Calculated properties

The recoil ejection of Hf from the surface of hydroxylated monoclinic HfO2(-111) surface carrying 2.3 terminal and 2.3 bridging OH per nm², modified by F substitution of OH at 4.6 per nm² (kick along the outward normal to the Hf atom, which has 5 Hf-O and 2 Hf-F bonds to the surface and lies 1.19 Å below the highest atom, 1.31 nm² cell at 0 K, one trajectory after a recoil of 22.85 eV, the departing fragment being the kicked atoms with any ligands that hung on them, less any that have broken away) was studied in r2SCAN molecular dynamics, where its restoring (binding) force on the ejecting fragment at 134.2 fs equals 2.11 eV/Å, its restoring (binding) force on the ejecting fragment at 172.46 fs equals -2.99 eV/Å, its restoring (binding) force on the ejecting fragment at 203.73 fs equals 1.52 eV/Å and its restoring (binding) force on the ejecting fragment at 240.24 fs equals 8.46 eV/Å.